First-principles data

| Formula | Space group | Case | Method | Remark | Result |
|---|---|---|---|---|---|
| Sr₂Ir₂Sn | #15 | (100) face, 9.9 Å slab | MS0 | doubtful: it includes the strain energy of another functional's geometry | surface energy 1.3 J/m^2 |
| Al₂Si₂S₃O₃ | #1 | - | BEEF-vdW | - | enthalpy of formation -1.7 eV atom⁻¹ |
| Ga₄N₂PSb | #25 | neutral antisite gallium on the phosphorus sublattice, periodic cell with 32 atoms | r2SCAN | - | DOS near E_F (about ±0.4 eV) 0.132 states/eV per atom |
| Pt4LiCu11 | Amm2 | close pair | HSE06 | - | DOS near E_F (about ±0.4 eV) 0.252 states/eV per atom |